First-principles data

At the r2SCAN meta-GGA level, La on Zr's site in HfZrO4 [P-1] (an ordered alloy) shows a QTAIM charge of the La atom with the defect in the +1 charge state of 2.14 e and a QTAIM charge of the La atom with the defect in the -1 charge state of 2.13 e.
At the HSE06 hybrid DFT level, lanthanum on titanium's site in a stack of monoclinic HfO2(010) sandwiched between TiN(001) electrodes with 3.7 more oxygen atoms per nm² (topmost electrode plane facing the oxide at interface 1, 5 N + 1 O ligands, N_s = 9.4×10¹³ cm⁻²) (remark: one site in one model) shows a Bader effective charge of the La atom (negative = electrons gained) of 1.94 e.
According to r2SCAN+rVV10, a top La atom (originally bonded to 8 Cl) carrying 2 CH3 (the surface has 2 Cl fewer) on LaCl3 (10-10) (surface area of 1.96 nm² per cell) has a Bader net atomic charge (NAC) of La of 2.10 e, a total Bader charge of the ligands of -1.23 e, a Δz(La), outward positive of -0.05 Å, a shortest La–surface bond length of 2.90 Å and a remaining back-bond count of the La atom to the surface of 6.
According to r2SCAN meta-GGA, the point defect La_{Si} in tetragonal HfSiO4 (hafnium(IV) silicate) [I41/amd] has a QTAIM charge of the La atom with the defect in the +3 charge state of 2.09 e, a QTAIM charge of the La atom with the defect in the +1 charge state of 2.09 e and a QTAIM charge of the La atom with the defect in the -1 charge state of 2.06 e.
At the r2SCAN+rVV10 level, a top La atom (originally bonded to 9 F) carrying 1 N2H4 on LaF3(0001) (1.33 nm² cell) shows a Bader net atomic charge (NAC) of La of 2.37 e, a total Bader charge of the ligands of 0.07 e, a Δz(La), outward positive of 0.05 Å, a shortest La–surface bond length of 2.41 Å and a remaining back-bond count of the La atom to the surface of 9.
At the DFT (PBEsol) level, La on Mo's site in a stack of amorphous Al2O3 between Mo(110) electrodes (site coordinated to 3 Al and 10 Mo, 0.8 Å from the electrode's surface plane at interface 1, 8.9×10¹³ cm⁻²) (remark: one site in one model) shows a Bader effective charge of the La atom (negative = electrons gained) of 0.83 e.
According to r2SCAN meta-GGA, the point defect La_{Al} in YAG (yttrium aluminium garnet) (16a site, CN = 6 (O), d_avg = 1.92 Å) (remark: may be far off, from a poor partition) has a QTAIM charge of the La atom with the defect in the 0 charge state of 2.08 e.
According to r2SCAN meta-GGA, the point defect La_{Zr} in orthorhombic ZrO2 (zirconium(IV) oxide) [Pca21] has a QTAIM charge of the La atom with the defect in the +1 charge state of 2.17 e and a QTAIM charge of the La atom with the defect in the -1 charge state of 2.14 e.
According to r2SCAN meta-GGA, the point defect La_{C} in 3C-carborundum has a QTAIM charge of the La atom with the defect in the +5 charge state of 1.78 e, a QTAIM charge of the La atom with the defect in the +4 charge state of 1.57 e, a QTAIM charge of the La atom with the defect in the +3 charge state of 1.34 e, a QTAIM charge of the La atom with the defect in the +2 charge state of 1.21 e, a QTAIM charge of the La atom with the defect in the +1 charge state of 1.07 e and a QTAIM charge of the La atom with the defect in the 0 charge state of 1.03 e.